r²SCAN run on La2AgInSb4 in P-4m2, at 1.5 GPa finished: a-axis lattice constant = 4.412 Å, c lattice constant = 11.28 Å, density = 7.466 g/cm³, average nearest-neighbor distance = 3.127 Å, min. In–1NN distance = 3.050 Å, longest In–neighbour distance in the first coordination sphere = 3.120 Å
r²SCAN run on YAlO3 in R32, -1% biaxial strain in the (0001) plane finished: a-axis lattice constant = 5.294 Å, c lattice constant = 13.90 Å, density = 4.838 g/cm³, average nearest-neighbor distance = 1.998 Å, min. Y–1NN distance = 2.130 Å, longest Y–neighbour distance in the first coordination sphere = 2.383 Å [experimental value: unstrained YAlO3 (perovskite, Pnma): density = 5.37 g/cm³ (single crystal)]
GGA-PBEsol run on MgCdSn2O6 in R3 finished: a-axis lattice constant = 5.398 Å, c lattice constant = 14.43 Å, density = 6.434 g/cm³, average nearest-neighbor distance = 2.071 Å, min. Mg–1NN distance = 2.083 Å, longest Mg–neighbour distance in the first coordination sphere = 2.197 Å
rev-vdW-DF2 run on HfMoS2Te2 in P3m1, +0.8% biaxial strain in the (0001) plane finished: a-axis lattice constant = 3.520 Å, c lattice constant = 13.15 Å, density = 6.986 g/cm³, average nearest-neighbor distance = 2.601 Å, min. Hf–1NN distance = 2.500 Å, longest Hf–neighbour distance in the first coordination sphere = 2.500 Å